Computed values

1. Na2ZnSn2S6 in Fdd2: r2SCAN+rVV10 ΔE<sub>f</sub> -0.8 eV/atom
2. Zr<sub>3</sub>Sm<sub>2</sub>Sr<sub>2</sub>F<sub>22</sub> in C2/m: PBE0 atomic volume 20 Å³/atom